{"formula": "Mg3Ru2Ga3", "sg": "P-62m", "xc": "r2SCAN meta-GGA", "density of states within about 0.4 eV of the Fermi level [states/eV per atom]": 0.456}
{"formula": "Ba3Ru2O7", "sg": "I4/mmm", "case": "neutral vacant Ba site (9-fold site), 24-atom cell", "xc": "r2SCAN meta-GGA", "density of states within about 0.4 eV of the Fermi level [states/eV per atom]": 0.228, "spin polarisation near the Fermi level [%]": -64.15, "largest spin moment on one atom [μB]": 1.541}
{"formula": "paramontroseite vanadium dioxide", "sg": "Pnma", "case": "Mn atom occupying a vanadium lattice site, 25% Mn", "xc": "r2SCAN meta-GGA", "density of states within about 0.4 eV of the Fermi level [states/eV per atom]": 0.306, "spin polarisation near the Fermi level [%]": 98.12, "net spin moment of the cell [μB]": 6, "largest spin moment on one atom [μB]": 2.777}
{"formula": "Cs4O5At", "sg": "I4", "case": "neutral O interstitial, 30-atom cell", "xc": "r2SCAN meta-GGA", "remark": "doubtful: the average over energy may be far from the value at the Fermi level itself, and can even change the other way", "density of states within about 0.4 eV of the Fermi level [states/eV per atom]": 0.373}
{"formula": "LaNi6Ge4", "sg": "P-6m2", "xc": "HISS", "density of states within about 0.4 eV of the Fermi level [states/eV per atom]": 0.419}
{"formula": "Pd5CuGa6", "sg": "Cmmm", "xc": "DFT (PBEsol)", "density of states within about 0.4 eV of the Fermi level [states/eV per atom]": 0.304}
{"formula": "Zr6Co4AgAu", "sg": "I4/mmm", "xc": "TM", "remark": "doubtful: the cells may be in different spin or electronic states, so their differences needn't come from the stated change", "density of states within about 0.4 eV of the Fermi level [states/eV per atom]": 1.144}
{"formula": "Ba2Sr8Mg", "sg": "P4/mmm", "case": "neutral vacant Ba site, 33-atom cell", "xc": "HSE06 hybrid DFT", "density of states within about 0.4 eV of the Fermi level [states/eV per atom]": 1.214}
{"formula": "NbPt", "sg": "P4/mmm", "case": "neutral Pt vacancy, 32-atom cell", "xc": "HSE06 hybrid DFT", "density of states within about 0.4 eV of the Fermi level [states/eV per atom]": 0.524}
{"formula": "MgGa6Al", "sg": "P4/mmm", "case": "Sn substituting for Ga (next to 8 Ga and 4 Mg), 8.33% Sn", "xc": "r²SCAN-L", "density of states within about 0.4 eV of the Fermi level [states/eV per atom]": 0.366}
{"formula": "LaAgAl4Ge2", "sg": "R-3m", "case": "neutral Ge-on-Al antisite (4-fold site), 32-atom cell", "xc": "r2SCAN meta-GGA", "density of states within about 0.4 eV of the Fermi level [states/eV per atom]": 0.276}
{"formula": "LaY3Po4", "sg": "Pm-3m", "case": "Sb substituting for Po (next to 2 La and 4 Y), 1 in 16", "xc": "r2SCAN meta-GGA", "density of states within about 0.4 eV of the Fermi level [states/eV per atom]": 0.685}
{"formula": "Ti4Ir3", "sg": "P-1", "xc": "DFT-LDA", "density of states within about 0.4 eV of the Fermi level [states/eV per atom]": 0.847}
{"formula": "Hf4CuP", "sg": "P4/mcc", "xc": "r2SCAN meta-GGA", "density of states within about 0.4 eV of the Fermi level [states/eV per atom]": 0.772}
{"formula": "Ta2W5", "sg": "R-3m", "case": "Hf atom occupying a W lattice site (next to 4 Ta and 4 W), 1 in 20", "xc": "HISS", "density of states within about 0.4 eV of the Fermi level [states/eV per atom]": 0.405}
{"formula": "K2NaCdF6", "sg": "I4/m", "xc": "DFT-LDA", "remark": "doubtful: the average over energy may be far from the value at the Fermi level itself, and can even change the other way", "density of states within about 0.4 eV of the Fermi level [states/eV per atom]": 0.577}
{"formula": "SiSn", "sg": "P1", "case": "Sb substituting for Sn (next to 2 Si and 2 Sn), 1 in 16", "xc": "DFT (PBEsol)", "density of states within about 0.4 eV of the Fermi level [states/eV per atom]": 0.197}
{"formula": "Sr2TaNb4CO8", "sg": "Imma", "case": "close pair", "xc": "optB88-vdW", "density of states within about 0.4 eV of the Fermi level [states/eV per atom]": 0.257}
{"formula": "Ir3Ni", "sg": "P4/mmm", "xc": "SCAN+rVV10", "density of states within about 0.4 eV of the Fermi level [states/eV per atom]": 0.982}
{"formula": "cubic perovskite BaNbO3", "sg": "Pm-3m", "case": "Na substituting for Nb, 1 in 8", "xc": "AM05", "remark": "doubtful", "density of states within about 0.4 eV of the Fermi level [states/eV per atom]": 0.211}
{"formula": "Ta2Mo2Se5Te3", "sg": "P3m1", "case": "neutral Ta on the Mo site (next to 6 Se), 36-atom cell", "xc": "rVV10", "density of states within about 0.4 eV of the Fermi level [states/eV per atom]": 0.540, "largest spin moment on one atom [μB]": 0.000}
{"formula": "Cs3Bi2", "sg": "C2/c", "case": "Sn atom occupying a Bi lattice site, 25% Sn", "xc": "rMS-RPBEl", "density of states within about 0.4 eV of the Fermi level [states/eV per atom]": 0.843}
{"formula": "ScZrRh2", "sg": "P4/mmm", "case": "W atom occupying a Sc lattice site, 1 in 8", "xc": "r²SCAN+SOC", "density of states within about 0.4 eV of the Fermi level [states/eV per atom]": 0.632}
{"formula": "NiPt7Sn8", "sg": "P-3m1", "xc": "BEEF-vdW", "remark": "doubtful", "density of states within about 0.4 eV of the Fermi level [states/eV per atom]": 0.361}
{"formula": "Y2PdGa7", "sg": "P4mm", "case": "neutral vacant Y site (next to 16 Ga), 30-atom cell", "xc": "r2SCAN meta-GGA", "density of states within about 0.4 eV of the Fermi level [states/eV per atom]": 0.300}
{"formula": "AlB2-type ZrB2", "sg": "P6/mmm", "case": "P substituting for B, 1 in 16", "xc": "HSE06 hybrid DFT", "density of states within about 0.4 eV of the Fermi level [states/eV per atom]": 0.170}
{"formula": "Nb2AlC MAX phase", "sg": "P6_3/mmc", "case": "Bi atom occupying an Al lattice site, 1 in 8", "xc": "r2SCAN meta-GGA", "density of states within about 0.4 eV of the Fermi level [states/eV per atom]": 0.384}
{"formula": "modified-fluorite ruthenium(IV) oxide", "case": "As atom occupying a Ru lattice site, 1 in 8", "xc": "r²SCAN+SOC", "density of states within about 0.4 eV of the Fermi level [states/eV per atom]": 0.558}
{"formula": "Hf4GaN2", "sg": "P2_1/m", "case": "neutral vacant Ga site, 28-atom cell", "xc": "DFT (PBEsol)", "remark": "doubtful: it relaxed to a cell whose proportions differ from the given one's by over 8%", "density of states within about 0.4 eV of the Fermi level [states/eV per atom]": 0.353}
{"formula": "CaCu7O12", "sg": "Im-3", "case": "neutral C interstitial defect, 40-atom cell", "xc": "HSE06 hybrid DFT", "density of states within about 0.4 eV of the Fermi level [states/eV per atom]": 0.203}
{"formula": "Zn3PbSe4", "sg": "Pm-3m", "xc": "DFT-LDA", "density of states within about 0.4 eV of the Fermi level [states/eV per atom]": 0.165, "shear modulus (Hill average) [GPa]": 37.43, "Young's modulus (Hill average) [GPa]": 96.62, "highest zone-centre vibration of the computed cell [cm⁻¹]": 193.0, "Poisson's ratio (Hill average)": 0.291, "longitudinal speed of sound in a polycrystal [km/s]": 4.153}
{"formula": "Mg4AuSn", "sg": "R-3m", "case": "Ga substituting for Mg (10-fold site), 1 in 16", "xc": "vdW-DF-cx", "density of states within about 0.4 eV of the Fermi level [states/eV per atom]": 0.369}